Computed values

When Ta3CrW2C3 in P3m1 (on the lattice of Ta3NbW2C3) is calculated with PBEsol, the bulk elastic modulus is 219 GPa. We ran PET-MAD-S 1.6 (machine-learned potential) on ZnCd3Se4 in #160 and found that its bulk elastic modulus is 51 GPa. When BaS in P63/mmc is calculated with PET-OMAD-S (machine-learned potential), the bulk elastic modulus is 42 GPa. In experiments on BaS (Fm-3m), the bulk modulus is 55.6 GPa. When Cu4Ru5Nb3 in #47 is calculated with PBEsol, the bulk elastic modulus is 243 GPa. When Ti3SiB in #63 (on the lattice of Ti3SiC) is calculated with r2SCAN, the bulk elastic modulus is 184 GPa. When ScMgSi6 in #123 is calculated with r2SCAN, the bulk elastic modulus is 84 GPa. We ran r2SCAN+D3(BJ) on CdSe in #194 (started as C2/m) and found that its bulk elastic modulus is 57 GPa. As measured, CdSe (P63mc) has a bulk modulus of 53 GPa. We ran MACE-MPA-0 (machine-learned potential) on AlAuV4B2 in #187 and found that its bulk elastic modulus is 125 GPa. When Na2ZnSnSSe3 in Cm is calculated with PBEsol, the bulk elastic modulus is 34 GPa. We ran PBEsol on Zr2BN in #63 and found that its bulk elastic modulus is 217 GPa. When PbZrP2O8 in C2/m is calculated with SevenNet-0 (machine-learned potential), the bulk elastic modulus is 58 GPa. When V2ZrS in #63 is calculated with PET-OMat-S (machine-learned potential), the bulk elastic modulus is 153 GPa. We ran PET-MAD-S 1.6 (machine-learned potential) on In2GeSTe2 in P3m1 and found that its bulk elastic modulus is 30 GPa. When TaIr2Co in Ama2 is calculated with r2SCAN, the bulk elastic modulus is 321 GPa. We ran MACE-MPA-0 (machine-learned potential) on NiTa7 in #139 and found that its bulk elastic modulus is 208 GPa. We ran MACE-MPA-0 (machine-learned potential) on CuNaSe in #67 (remark: doubtful: it relaxed to a cell whose proportions differ from the given one's by over 8%) and found that its bulk elastic modulus is 22 GPa. When HgZn3Se4 in I-42m is calculated with PBEsol, the bulk elastic modulus is 61 GPa. We ran PET-OMAD-S (machine-learned potential) on ScHg2AgSe2S2 in #1 and found that its bulk elastic modulus is 45 GPa. We ran PET-MAD-S 1.6 (machine-learned potential) on Sn7Ge5C2 in #8 and found that its bulk elastic modulus is 59 GPa. When Sn3Ag2Sr in #191 is calculated with PBEsol, the bulk elastic modulus is 56 GPa. When CsSrBiBr6 in P-31c is calculated with PET-MAD-S 1.6 (machine-learned potential), the bulk elastic modulus is 10 GPa. When ZnSr2NSb in #11 is calculated with SevenNet-0 (machine-learned potential), the bulk elastic modulus is 38 GPa. We ran PBEsol on CoPtBa2Sb2 in #187 and found that its bulk elastic modulus is 59 GPa. When Al4PtNiIr4Mn2Ti4 in #121 is calculated with MACE-MPA-0 (machine-learned potential), the bulk elastic modulus is 177 GPa. When Bi2Sc2Sb2Se9 in #8 is calculated with PET-OMAD-S+D3(BJ) (machine-learned potential), the bulk elastic modulus is 42 GPa. When InZn2Ba2 in #15 is calculated with r2SCAN, the bulk elastic modulus is 29 GPa. We ran WC on PbK2Cl4 in #12 and found that its bulk elastic modulus is 17 GPa. We ran rVV10 on WTaS2Se2 in #164 and found that its bulk elastic modulus is 54 GPa. When Ga6Ca4O12S in #217 is calculated with SevenNet-l3i5+D3(BJ) (machine-learned potential), the bulk elastic modulus is 85 GPa. When B7P2AsSb4 in #160 is calculated with PET-MAD-S 1.6 (machine-learned potential), the bulk elastic modulus is 125 GPa. When InGaAl3Sb5 in R3m (R3m order with 21% unlike pairs) is calculated with PET-MAD-S 1.6 (machine-learned potential), the bulk elastic modulus is 48 GPa. When Sc3Y4 in #139 is calculated with PET-OMat-S (machine-learned potential), the bulk elastic modulus is 40 GPa.